Calculated properties

r2SCAN+rVV10 gives SrCeAgSe2S (Cmcm) a barycentre of the filled part of the Se 4p band referenced to the valence band edge E<sub>v</sub> of -2.88 eV, a number of electrons in occupied 3p states per S atom of 4.9 and a barycentre of the filled part of the S 3p band referenced to the valence band edge E<sub>v</sub> of -3.71 eV.
r2SCAN+rVV10 predicts that Rb<sub>2</sub>Tl<sub>3</sub>InBr<sub>6</sub> (C2/m, No. 12) has a barycentre of the filled part of the In 5s band referenced to the valence band edge E<sub>v</sub> of -2.49 eV, a number of electrons in occupied 5p states per In atom of 0.8, a number of electrons in occupied 4p states per Br atom of 5.5 and a barycentre of the filled part of the Br 4p band referenced to the valence band edge E<sub>v</sub> of -2.19 eV.
r2SCAN+U+rVV10 gives Pb<sub>2</sub>NiCl<sub>6</sub> (P2<sub>1</sub>/c, No. 14) a barycentre of the filled part of the Cl 3p band referenced to the valence band edge E<sub>v</sub> of -1.76 eV.
r2SCAN+rVV10 predicts that Cs<sub>2</sub>Y<sub>2</sub>SeS<sub>3</sub> (P3m1, No. 156) has a barycentre of the filled part of the S 3p band referenced to the valence band edge E<sub>v</sub> of -1.70 eV.